DFT results

orthorhombic Ta₂Rh₅Pt [Pbam]
functional: r2SCAN
average volume per atom: 14.6 Å^3/atom

HoTc2 [P63/mmc]
functional: r2SCAN
hyperbolic spectral bandwidth Δ(ħω): 0.00 eV
average interband ε₂ between 800 and 2500 nm: 66

tetragonal Ti₂CoNi [P4/mmm]
functional: r2SCAN
computed band gap: 0.00 eV

monoclinic Pd₈AgTe₂ [Cm]
functional: r2SCAN
closest Pd–Te contact distance: 2.58 Å
closest Pd–Ag contact distance: 2.73 Å

tetragonal V₇Au [I4/mmm]
functional: r2SCAN
single-crystal elastic constant C11: 259 GPa
single-crystal elastic constant C12: 135 GPa
single-crystal elastic constant C13: 131 GPa
single-crystal elastic constant C33: 277 GPa
single-crystal elastic constant C44: 64.4 GPa
single-crystal elastic constant C66: 92.7 GPa

monoclinic Pd₄SnSi₃ [Pm], Sn-119 Moessbauer spectrometry
functional: r2SCAN
δ(Sn) relative to CaSnO₃ or SnO₂: 1.87 mm/s
Sn quadrupole splitting: 0.76 mm/s
main component Vzz of the EFG tensor at Sn: -9.10 ×10²¹ V/m²
quadrupole asymmetry parameter for tin: 0.12

orthorhombic CsMoF₆ [Immm]
functional: r2SCAN+U
energy above the hull (EAH): 39 meV atom⁻¹
ρ: 2.41 g cm⁻³

trigonal LiAgMnCl₆ [P3̄1c]
functional: r2SCAN+U
effective mass of electrons in the (001) plane: 2.1 mₑ
electron effective mass along the c axis: 1.7 mₑ